α-quartz SiO2 (P3_221), S incorporated on the O sublattice next to P incorporated on the Si sublattice (S_{O}–P_{Si}), charge-state-specific ground-state geometry / HSE06 (remark: the pair may not be bound; not checked against measurements) / (2+/+) CTL above the VBM 0.03 eV / pressure coefficient of the (+2/+1) transition level relative to the valence band maximum 65 meV/GPa / pressure coefficient of EC − ε(+2/+1) 40 meV/GPa
normal spinel MgAl2O4, Ca incorporated on the Mg sublattice (Ca_{Mg}) / r2SCAN with HSE06 band edges + a polaron self-interaction correction (remark: the host's gap may be too narrow) / (+/0) CTL above the VBM 0.99 eV / (+/0) CTL below the CBM 6.19 eV
diamond cubic Si (Fd-3m), In on Si's site next to Te on Si's site, net spin 0 μB at charge +1 and 1 μB at charge 0 / r²SCAN (remark: depends on the cell's size; this method missed its lab check) / (+/0) CTL above the VBM 0.72 eV / (+/0) CTL below the CBM 0.05 eV
Si2CN4 (Aea2), Ni incorporated on the Si sublattice (Ni_{Si}) / HSE06 (remark: less sure for a partly filled d or f shell; the host's gap may be too narrow; this method missed its lab check) / (+/0) CTL above the VBM 0.32 eV / (+/0) CTL below the CBM 5.46 eV / (0/−) CTL above the VBM 0.86 eV / (0/−) CTL below the CBM 4.92 eV / (−/2−) CTL above the VBM 2.54 eV / (−/2−) CTL below the CBM 3.25 eV
wurtzite ZnO (P6_3mc), P incorporated on the O sublattice (P_{O}), total magnetic moment 0 μB for q = +5 and 1 μB for q = +4, metastable configuration at q = +5 / HISS (remark: it has rearranged away from the named sites; the same atoms are lower as another defect; one charge is never the lowest (negative U); an unsure charge correction; this method missed its lab check) / (5+/4+) CTL above the VBM 2.05 eV / (5+/4+) CTL below the CBM 1.41 eV
hexagonal La2O3 (P-3m1), Si on La's site, net spin 1 μB at charge 0 and 0 μB at charge -1, in a metastable form at charge -1 / r²SCAN (remark: one charge is never the lowest (negative U); depends on the cell's size; this method missed its lab check) / (0/−) CTL above the VBM 4.11 eV / (0/−) CTL below the CBM 0.11 eV
cubic Dy2O3 (#206), ruthenium atom occupying a dysprosium lattice site, on the 8a site with 6 O neighbours at a mean 2.28 Å / HSE06 (remark: less sure for a partly filled d or f shell; a charge may not be stable; the host's gap may be too narrow) / (−/3−) CTL above the VBM 5.31 eV / (−/3−) CTL below the CBM 0.16 eV
interstitial Co atom in a-SiOₓ (x = 1.5), ensemble mean over amorphous models, lowest-energy site in each / PBEsol on r2SCAN geometries (remark: not checked against measurements; the glass is a bond-switching model; this method may prefer other sites; inside a band) / (2+/+) CTL above the VBM -1.05 eV
C (Fd-3m), substitutional O dopant next to a substitutional Mg dopant (O_{C}–Mg_{C}), charge-state-specific ground-state geometry / HSE06 (remark: the spin is unsure) / (0/−) CTL above the VBM 2.18 eV / pressure coefficient of the (0/-1) transition level relative to the valence band maximum 2 meV/GPa / pressure coefficient of EC − ε(0/-1) 4 meV/GPa
Zn2SnO4 (P4_122), Ru incorporated on the Sn sublattice (Ru_{Sn}) / r2SCAN with HSE06 band edges (remark: less sure for a partly filled d or f shell; the host's gap may be too narrow) / (+/0) CTL above the VBM 2.04 eV / (+/0) CTL below the CBM 1.23 eV
ferroelectric SrBi2Ta2O9, substitutional Ir on the Bi site / HSE06 (remark: spin-orbit coupling matters here, and is left out; less sure for a partly filled d or f shell; the carriers may be the host's own; a charge may not be stable; the host's gap is unsure) / (4+/3+) CTL above the VBM 0.73 eV / (4+/3+) CTL below the CBM 3.03 eV
rutile GeO2 (P42/mnm), K on Ge's site / HSE06 (remark: a charge may not be stable; the host's gap may be too narrow) / (−/2−) CTL above the VBM 1.53 eV / (−/2−) CTL below the CBM 2.25 eV / (2−/3−) CTL above the VBM 1.76 eV / (2−/3−) CTL below the CBM 2.01 eV
w-AlN, Sc incorporated on the Al sublattice next to Hf incorporated on the Al sublattice (Sc_{Al}–Hf_{Al}), charge-state-specific ground-state geometry / DD-r2SCAN (remark: its two charges lie on unlike sites or axes; not checked against measurements) / (+/0) CTL above the VBM 4.93 eV / pressure coefficient of the (+1/0) transition level relative to the valence band maximum 12 meV/GPa / pressure coefficient of EC − ε(+1/0) 32 meV/GPa
β-Ga2O3 (C2/m), Zr on Ga's site next to a vacancy of O, on the Ga site with 6 O neighbours at a mean 2.00 Å and the O site with 3 Ga neighbours at a mean 1.87 Å, net spin 0 μB at charge +1 and 1 μB at charge 0 / DD-r2SCAN (remark: the pair isn't bound at some charges) / (+/0) CTL above the VBM 4.79 eV / (+/0) CTL below the CBM 0.75 eV
ferroelectric LiNbO3 (R3c), Fe on Li's site / HSE06 (remark: less sure for a partly filled d or f shell; a charge may not be stable; the host's gap is unsure; this method missed its lab check) / (4+/3+) CTL above the VBM 0.93 eV / (4+/3+) CTL below the CBM 4.20 eV / (3+/2+) CTL above the VBM 0.93 eV / (3+/2+) CTL below the CBM 4.20 eV / (+/0) CTL above the VBM 4.66 eV / (+/0) CTL below the CBM 0.47 eV
4H-SiC (P63mc), Al on C's site, on the quasi-cubic site of C, net spin 1 μB at charge +2 and 2 μB at charge +1, in a metastable form at charge +1 / r²SCAN (remark: the same atoms are lower as another defect; the spin is unsure; this method missed its lab check) / (2+/+) CTL above the VBM 0.63 eV / (2+/+) CTL below the CBM 1.98 eV
alpha-Al2O3 (R-3c), Pt on Al's site, net spin 1 μB at charge +2 and 0 μB at charge +1 / r²SCAN (remark: one charge would lose its carrier to a band; this method missed its lab check) / (2+/+) CTL above the VBM -0.26 eV / (2+/+) CTL below the CBM 7.42 eV
diamond-cubic Ge (Fd-3m), substitutional S dopant (S_{Ge}), charge-state-specific ground-state geometry / HSE06 / (2+/+) CTL above the VBM 0.23 eV / pressure coefficient of the (+2/+1) transition level relative to the valence band maximum 8 meV/GPa / pressure coefficient of EC − ε(+2/+1) 43 meV/GPa [experiment: Ge (Fd-3m): defect level below the conduction band 0.59 eV (for S, substitutional double donor, singly ionised state D+ (+/++))]
alpha-GeSe (Pnma), interstitial Pd / DD-RSH-CAM (remark: a lower state may be missing; less sure for a partly filled d or f shell; a charge may not be stable; this method missed its lab check) / (2+/+) CTL above the VBM 0.25 eV / (2+/+) CTL below the CBM 1.05 eV / (+/0) CTL above the VBM 0.40 eV / (+/0) CTL below the CBM 0.91 eV
rhombohedral perovskite LaAlO3, Mn incorporated on the Al sublattice (Mn_{Al}), net magnetization 3 μB (q = +1), 4 μB (q = 0) / HSE06 / (+/0) CTL above the VBM 2.54 eV / (+/0) CTL below the CBM 2.93 eV
cristobalite-like GeSe2 (I-42d), interstitial Ta atom (Ta_{i}) / DD-RSH-CAM (remark: a lower state may be missing; spin-orbit coupling matters here, and is left out; less sure for a partly filled d or f shell; a charge may not be stable; this method missed its lab check) / (3−/4−) CTL above the VBM 2.71 eV / (3−/4−) CTL below the CBM 0.14 eV
rhombohedral YOF, vanadium incorporated on the Y sublattice / G0W0@r2SCAN + r2SCAN relaxation energies (remark: less sure for a partly filled d or f shell; the host's gap may be too narrow; not converged with the cell's size; not checked against measurements) / (2+/+) CTL above the VBM 2.65 eV
tetragonal PbTiO3, Pd incorporated on the Ti sublattice (Pd_{Ti}) / HSE06 (remark: less sure for a partly filled d or f shell; a charge may not be stable; the host's gap is unsure) / (2−/3−) CTL above the VBM 2.07 eV / (2−/3−) CTL below the CBM 1.05 eV / (3−/4−) CTL above the VBM 2.26 eV / (3−/4−) CTL below the CBM 0.86 eV
ordered AlSb0.5As0.5 (P-4m2), K incorporated on the Al sublattice (K_{Al}), chemically ordered alloy / r2SCAN+rVV10 with HSE06 band edges (remark: spin-orbit coupling matters here, and is left out) / (+/0) CTL above the VBM 0.28 eV / (+/0) CTL below the CBM 1.06 eV / (0/−) CTL above the VBM 0.70 eV / (0/−) CTL below the CBM 0.63 eV / (−/2−) CTL above the VBM 0.99 eV / (−/2−) CTL below the CBM 0.35 eV
baddeleyite (ZrO2), Sc incorporated on the Zr sublattice (Sc_{Zr}) / HSE06 (remark: less sure for a partly filled d or f shell; the host's gap may be too narrow; not checked against measurements) / (+/−) CTL above the VBM 1.02 eV / (+/−) CTL below the CBM 4.26 eV
monoclinic As2Se3 (P2_1/c), interstitial Au atom (Au_{i}) / G0W0@r2SCAN + r2SCAN+rVV10 relaxation energies (remark: a lower state may be missing; spin-orbit coupling matters here, and is left out; less sure for a partly filled d or f shell; a charge may not be stable; an unsure finite-size correction; not converged with the cell's size; not checked against measurements) / (3+/2+) CTL above the VBM -0.02 eV
Al4Sb3As (P-43m), F on As's site, an ordered alloy / DD-RSH-CAM (remark: spin-orbit coupling matters here, and is left out) / (2+/0) CTL above the VBM 0.46 eV / (2+/0) CTL below the CBM 1.01 eV
zinc-blende GaP, Pd incorporated on the Ga sublattice (Pd_{Ga}) / r2SCAN with HSE06 band edges (remark: less sure for a partly filled d or f shell) / (0/−) CTL above the VBM 0.78 eV / (0/−) CTL below the CBM 1.48 eV / (−/2−) CTL above the VBM 1.54 eV / (−/2−) CTL below the CBM 0.72 eV
Co_i in amorphous GeS2, ensemble mean over amorphous models, lowest-energy site in each / PBEsol on r2SCAN geometries (remark: not checked against measurements; a learned potential made the glass; the guest binds to a flaw of the glass in some cells; this method may prefer other sites) / (0/−) CTL above the VBM 1.13 eV
InAl7N8 (Cm), Pd on In's site, an ordered alloy / r2SCAN with HSE06 band edges (remark: less sure for a partly filled d or f shell; the host's gap may be too narrow) / (−/2−) CTL above the VBM 3.62 eV / (−/2−) CTL below the CBM 0.91 eV
an extra Ir atom in amorphous Zr2Al2O7, mean over cells' lowest sites / PBEsol on r2SCAN geometries (remark: not checked against measurements; a learned potential made the glass) / (3+/+) CTL above the VBM 1.24 eV / (+/−) CTL above the VBM 2.66 eV
HfZrO4 (Pc), N on O's site, on the O site with 2 Hf + 2 Zr neighbours at a mean 2.19 Å, and after taking an electron on the O site with 2 Hf + 2 Zr neighbours at a mean 2.19 Å, net spin 0 μB at charge +5 and 1 μB at charge +4, in a metastable form at charge +4 / HISS (remark: it has rearranged away from the named sites; one charge is never the lowest (negative U); an unsure charge correction; a lower structure may be missing; this method missed its lab check) / (5+/4+) CTL above the VBM 4.54 eV / (5+/4+) CTL below the CBM 1.95 eV